1. FeB-type TiB: r2SCAN+SOC density of states within about 0.4 eV of the Fermi energy 0.492 states/eV per atom
2. CaMg$_{2}$Zn$_{9}$ in C2/m, neutral Ca antisite on the Mg site, 36 atoms/cell: GGA-PBEsol density of states within about 0.4 eV of the Fermi energy 0.297 states/eV per atom
3. Ni7Sn8 in P2/m: HSE density of states within about 0.4 eV of the Fermi energy 0.284 states/eV per atom
4. PdIn in Pm$\bar{3}$m, substitutional Sc on the In site, substituted fraction x = 1/16: GGA-PBEsol density of states within about 0.4 eV of the Fermi energy 0.377 states/eV per atom
5. Au14CuGe in Amm2, neutral Ge-on-Au antisite (site 4 of 7), 32-atom cell: HSE density of states within about 0.4 eV of the Fermi energy 0.267 states/eV per atom
6. Ti$_{2}$WAl in P4/mmm, neutral Al vacancy, 32 atoms/cell: HSE density of states within about 0.4 eV of the Fermi energy 0.527 states/eV per atom
7. L21 NbNi$_{2}$Sn, neutral Ni vacancy, 32 atoms/cell: HSE density of states within about 0.4 eV of the Fermi energy 0.384 states/eV per atom
8. Mn$_{3}$Fe$_{4}$ in R3, substitutional Ni on the Fe site (site 2 of 2), substituted fraction x = 1/20: r²SCAN (remark: doubtful: the cells may be in different spin or electronic states, so their differences needn't come from the stated change) density of states within about 0.4 eV of the Fermi energy 0.741 states/eV per atom, electron spin polarization in an energy window around E$_{F}$ -39.35 %, total magnetic moment per cell 82.65 μ_B, largest on-site spin moment 3.731 μ_B